Formula  System  Functional  Remark  Shift of the vacuum level from the unmodified surface (against the potential deep in the slab) [eV]
reconstructed SiO2 (α-cristobalite) (101) with NH2, after adsorbing 2.5 HF per nm²  1.63 nm² supercell  HSE06//r²SCAN+rVV10  the surface is metastable, as it has a lower form  0.91